Simulation summary

ZnO, sulfur–sulfur complex (SO–SO), charge +1, spin 1/2, about Cs symmetry, nucleus: Zn with 2 O at 1.89 Å and 2 S at 2.27 Å, 2.27 Å from the atom with the most spin by DD-PBE0 on HSE06 geometries (remark: this charge is never the stable one; the sign means little, as η is near 1) => eQV_zz/h (⁶⁷Zn) -34.4 MHz